Computed values

formula, symmetry, method, result, experimental value
hexagonal Gd5Si3, "P63/mcm, no. 193", PBE0, spin magnetic moment of Gd 7.31 μB, -
hcp Gd, P63/mmc, BLYP, spin magnetic moment of Gd 7.19 μB, "ordered moment 6.44 μB (single crystal, for Gd, local 4f moment by spin density integration, below saturation at unstated measurement temperature, excludes conduction electron polarization, polarized neutron diffraction)"
cubic GdPd3, "Pm-3m, no. 221", LDA, spin magnetic moment of Gd 6.91 μB, -
cubic Gd2O3, -, revPBE, spin magnetic moment of Gd 6.80 μB, -
orthorhombic GdPt, "Pnma, no. 62", HSE06, spin magnetic moment of Gd 7.06 μB, -
orthorhombic Ba2GdInTe5, "Cmc21, no. 36", rev-vdW-DF2, spin magnetic moment of Gd 6.90 μB, -
orthorhombic Ba3Gd2P4S16, "Pbcn, no. 60", RPBE, spin magnetic moment of Gd 6.90 μB, -
C15 GdIr2, -, HSEsol, spin magnetic moment of Gd 7.13 μB, -
C15 GdRh2, -, r2SCAN, spin magnetic moment of Gd 7.12 μB, -
monoclinic GdCd4O(BO3)3, "Cm, no. 8", r2SCAN+D3, spin magnetic moment of Gd 6.84 μB, -
orthorhombic CsGdZnTe3, "Cmcm, no. 63", PBE0, spin magnetic moment of Gd 7.04 μB, -
monoclinic Gd(NO3)(OH)2, "P21, no. 4", B3LYP, spin magnetic moment of Gd 6.89 μB, -
hexagonal GdAgGe, "P-62m, no. 189", B3LYP, spin magnetic moment of Gd 7.10 μB, -
C15 GdFe2, -, HSE06+D3, spin magnetic moment of Gd 7.74 μB; spin magnetic moment of Fe 2.91 μB, -
tetragonal GdAg2, "I4/mmm, no. 139", r2SCAN0, spin magnetic moment of Gd 7.17 μB, -
GGG (Gd3Ga5O12), -, PBEsol, spin magnetic moment of Gd 6.82 μB, -
cubic GdIn3, "Pm-3m, no. 221", BEEF-vdW, spin magnetic moment of Gd 7.00 μB, -
perovskite GdMnO3, -, r2SCANh, spin magnetic moment of Gd 6.87 μB; spin magnetic moment of Mn 3.30 μB, -
monoclinic Ca4GdO(BO3)3, "Cm, no. 8", LAK, spin magnetic moment of Gd 6.90 μB, -
BaGd2CuO5, Pnma, HSE06+D3, spin magnetic moment of Gd 6.88 μB; spin magnetic moment of Cu 0.71 μB, -
orthorhombic GdScO3, -, optB86b-vdW, spin magnetic moment of Gd 6.79 μB, -
orthorhombic Ba2GdInSe5, "Cmc21, no. 36", r2SCAN+D4, spin magnetic moment of Gd 6.98 μB, -
huntite-type GdFe3(BO3)4, -, HSEsol, spin magnetic moment of Gd 6.90 μB; spin magnetic moment of Fe 4.04 μB, -
double perovskite Ba2GdNbO6, "I4/m, no. 87", HSE06+D3, spin magnetic moment of Gd 6.85 μB, -